Simulation summary

NbRu5CoAl5 (I-4m2, #119)
functional: r²SCAN
ΔHf: -0.70 eV atom⁻¹